| formula | symmetry | case | method | remark | result |
|---|---|---|---|---|---|
| Sc<sub>8</sub>InS<sub>4</sub>(101) slab | I4/m | thickness t = 6.9 Å | PET-OMat-S (machine-learned potential) | - | surface energy γ 1.10 J/m² |
| SnSi<sub>7</sub> | Pmm2 | Si-site As (AsSi) (site 4 of 7), site fraction 1/28 | r2SCAN | - | a-axis lattice constant 3.957 Å; b 12.96 Å; cell length c 6.802 Å; average distance from the impurity site to the 4 nearest atoms 2.467 Å; per-atom volume change ΔV/V<sub>0</sub> 0.470 % |
| Ca4GaP | P4/mmm | - | LDA | - | DOS within ~0.4 eV of E<sub>F</sub> 0.384 states/eV per atom |
| TaCu<sub>2</sub>(11-20) slab | P6/mmm | thickness t = 4.2 Å | PBEsol | - | DOS within ~0.2 eV of E<sub>F</sub> 1.161 states/eV per atom |
| PdSnSe<sub>3</sub> | C2/m | Pd-site Ga (GaPd), site fraction 1/6 | rVV10 | doubtful | total spin magnetic moment of the cell 0.208 μ_B; highest spin moment of any atom 0.035 μ_B |
| RhNi<sub>3</sub>Si<sub>2</sub>(010) slab | Pmc2<sub>1</sub> | thickness t = 20.7 Å | HISS | doubtful: it includes the strain energy of another functional's geometry | surface energy γ 2.40 J/m² |
| Sc3IrGa5 | P-62m | (10-10) surface, 17.1 Å film | r2SCAN | - | mean distance to the closest neighbouring atom 2.619 Å; film thickness (nucleus to nucleus) 15.96 Å; shortest nearest-neighbor distance 2.546 Å |
| Ca<sub>2</sub>Pt<sub>4</sub>SnSi<sub>3</sub> | P-4m2 | neutral Si vacancy defect (VSi) (5-fold site), calculated in a cell of 30 atoms | r2SCAN | - | average nearest-neighbor outward relaxation at the defect site 0.070 Å; maximum change in position of a host atom 0.423 Å |
| Mn<sub>3</sub>Co(110) slab | Fm-3m | thickness t = 7.9 Å | vdW-DF-cx | - | work function 4.01 eV |
| BaMg<sub>6</sub>Ag<sub>4</sub> | P-6m2 | - | r2SCAN | - | atomic volume 22.7 Å3/atom |
| Pb<sub>8</sub>Sn<sub>2</sub>S<sub>5</sub>Se<sub>5</sub> | P-1 | neutral antisite Sn on the Pb sublattice (SnPb) (site 4 of 4), calculated in a cell of 40 atoms | HSE06 | - | theoretical width of the largest electronic gap close to E<sub>F</sub> 0.302 eV; theoretical energy gap between occupied and unoccupied states 0.302 eV |
| AlB<sub>3</sub>P<sub>3</sub>As | Pm | As-site Si (SiAs), site fraction 1/8 | r2SCAN | - | energy of substitution 0.85 eV |
| Ir<sub>4</sub>Mg<sub>3</sub>Si | Fmmm | - | MACE-MPA-0 (machine-learned potential) | - | atomic volume 14.3 Å3/atom |
| Sc5GeTe4 | I4/m | (100) surface, 9.1 Å film | PBEsol | - | surface energy γ 0.87 J/m² |
| Mn<sub>2</sub>Fe<sub>5</sub>(010) slab | P-1 | thickness t = 10.6 Å | PBEsol | - | work function 4.13 eV |
| lanthanum scandate(001) slab | P2<sub>1</sub>/m | thickness t = 12.8 Å | r2SCAN | - | E<sub>vac</sub> − E<sub>VBM</sub> 5.49 eV |
| Sc5Bi | Cmmm | (100) surface, 8.9 Å film | LDA | doubtful: it includes the strain energy of another functional's geometry | surface energy γ 1.31 J/m² |
| TlCdSbBr<sub>6</sub>(11-20) slab | P312 | thickness t = 14.3 Å | HISS | - | electron affinity (EA) 3.34 eV |
| orthorhombic calcium zirconate(001) slab | - | thickness t = 11.1 Å | r2SCAN+rVV10 | - | surface energy γ 1.50 J/m² |
| SrCuSb | P6<sub>3</sub>/mmc | - | r2SCAN+D3(BJ)-ATM | - | atomic volume 25.7 Å3/atom |
| titanium orthosilicate(100) slab | P-42<sub>1</sub>m | thickness t = 6.6 Å | HSE06 | - | theoretical VBM–CBM gap 4.01 eV |
| MgGa | Cmcm | (100) surface, 9.8 Å film | PBEsol | - | work function 3.93 eV |
| CaRhGe2 | C2/m | neutral Rh vacancy, 32-atom cell, from the pure elements | PET-OMAD-S (machine-learned potential) | - | formation enthalpy 2.02 eV |
| AgGa<sub>2</sub>Al<sub>3</sub>(010) slab | C2/m | thickness t = 4.3 Å | mBEEF | - | theoretical VBM–CBM gap 0.00 eV |